DFT results

Tc_Si in α-quartz silicon dioxide (charge 0, spin 1/2, about C2 symmetry, nucleus: O with 2 Si at 1.61 to 1.62 Å, 3.44 Å from the atom with the most spin, mean of 2 alike) was studied in DD-PBE0 on HSE06 geometries (remark: the ground state is unsure), where its a_iso(¹⁷O) equals -0.05 MHz, its anisotropic ¹⁷O hyperfine coupling constant b (A∥ = a + 2b) equals -0.23 MHz, its nuclear quadrupole coupling constant of ¹⁷O equals -5.42 MHz and its Voronoi atomic spin population ρ equals 0.000 electrons.
Within PBEsol on HSE06 geometries, the Al_Si–La_Hf pair in hafnon (hafnium orthosilicate) (charge -1, spin 1/2, about C1 symmetry, nucleus: O with 1 Al at 1.69 Å, 1 Hf at 2.02 Å and 1 La at 2.35 Å, 2.47 Å from the atom with the most spin) is found to have an a_iso(¹⁷O) of -4.41 MHz, an anisotropic ¹⁷O hyperfine coupling constant b (A∥ = a + 2b) of -24.1 MHz, a nuclear quadrupole coupling constant of ¹⁷O of 2.84 MHz and a Voronoi atomic spin population ρ of 0.147 electrons.
Se on O's site in α-Al2O3 (R-3c) (charge +1, spin 1/2, about C2 symmetry, nucleus: O with 4 Al at 1.87 to 2.01 Å, 2.68 Å from the atom with the most spin, mean of 2 alike) was studied in PBEsol on HSE06 geometries (remark: this charge is never the stable one), where its a_iso(¹⁷O) equals -8.41 MHz, its anisotropic ¹⁷O hyperfine coupling constant b (A∥ = a + 2b) equals -8.61 MHz, its nuclear quadrupole coupling constant of ¹⁷O equals 2.47 MHz and its Voronoi atomic spin population ρ equals 0.054 electrons.
The Al_Ge–N_O pair in rutile germanium oxide (P4_2/mnm) (charge +1, spin 1/2, about C1 symmetry, nucleus: O with 1 N at 1.42 Å, 1 Al at 1.97 Å and 1 Ge at 2.03 Å, 1.42 Å from the atom with the most spin) was studied in PBEsol on HSE06 geometries (remark: this charge is never the stable one), where its a_iso(¹⁷O) equals -5.70 MHz, its anisotropic ¹⁷O hyperfine coupling constant b (A∥ = a + 2b) equals -14.9 MHz, its nuclear quadrupole coupling constant of ¹⁷O equals -11.6 MHz and its Voronoi atomic spin population ρ equals 0.079 electrons.
Sc on Hf's site next to a vacancy of O in HfZrO4 (Pc) (polar orthorhombic phase, Hf and Zr in alternate (001) planes, charge +2, spin 1/2, on the O site with 2 Hf and 1 Zr at a mean 2.11 Å, about C1 symmetry, nucleus: O with 2 Zr at 2.02 to 2.30 Å and 1 Hf at 2.11 Å, 2.54 Å from the atom with the most spin) was studied in HSE, where its a_iso(¹⁷O) equals -16.5 MHz, its anisotropic ¹⁷O hyperfine coupling constant b (A∥ = a + 2b) equals -18.4 MHz, its Voronoi atomic spin population ρ equals 0.107 electrons, its atomic s spin population ρs (PAW sphere) equals 0.003 electrons and its p-orbital spin population in the atom's PAW sphere equals 0.096 electrons.
Mn_Zr in monoclinic zirconium oxide (charge +2, spin 1/2, about C1 symmetry, nucleus: O with 3 Zr at 2.16 to 2.23 Å, 2.96 Å from the atom with the most spin) was studied in DD-PBE0 on HSE06 geometries (remark: the ground state is unsure; may be spin-contaminated), where its a_iso(¹⁷O) equals 44.4 MHz, its anisotropic ¹⁷O hyperfine coupling constant b (A∥ = a + 2b) equals 117 MHz, its nuclear quadrupole coupling constant of ¹⁷O equals -12.6 MHz and its Voronoi atomic spin population ρ equals -0.766 electrons.
The Sn_Hf–Cu_i pair in monoclinic hafnium dioxide (charge 0, spin 1/2, about C1 symmetry, nucleus: O with 1 Cu at 2.03 Å and 3 Hf at 2.12 to 2.18 Å, 2.58 Å from the atom with the most spin) was studied in HSE (remark: this charge is never the stable one), where its a_iso(¹⁷O) equals -104 MHz, its anisotropic ¹⁷O hyperfine coupling constant b (A∥ = a + 2b) equals -13.0 MHz, its nuclear quadrupole coupling constant of ¹⁷O equals -2.33 MHz, its η_EFG equals 0.51, its Voronoi atomic spin population ρ equals 0.094 electrons and its atomic s spin population ρs (PAW sphere) equals 0.012 electrons.
Ni on Ti's site in anatase TiO2 (I41/amd) (charge -1, spin 1/2, about D2d symmetry, nucleus: O with 1 Ni at 1.85 Å and 2 Ti at 1.95 Å, 1.85 Å from the atom with the most spin, mean of 2 alike) was studied in DD-PBE0 on HSE06 geometries, where its a_iso(¹⁷O) equals -5.52 MHz, its anisotropic ¹⁷O hyperfine coupling constant b (A∥ = a + 2b) equals 4.68 MHz, its nuclear quadrupole coupling constant of ¹⁷O equals -5.01 MHz and its Voronoi atomic spin population ρ equals -0.040 electrons.